r²SCAN run on La2MnInS5 (Cmc2_1) finished: 5d-projected local density of states at the Fermi level per eV per lanthanum atom = 0.22, 4f-projected local density of states at the Fermi level per eV per lanthanum atom = 0.078, 3d-projected local density of states at the Fermi level per eV per manganese atom = 0.14, 5s-projected local density of states at the Fermi level per eV per indium atom = 0.95, 5p-projected local density of states at the Fermi level per eV per indium atom = 0.030, 3p-projected local density of states at the Fermi level per eV per sulfur atom = 0.13